First-principles data

According to rigid-ion Morse (force field), BaCaO6Zr2 [#65] has a mean atomic volume of 14.2 Å³ per atom.

According to PBEsol, H3KNb [#221] ((111) plane strained biaxially by +1%) has a mean atomic volume of 12.2 Å³ per atom.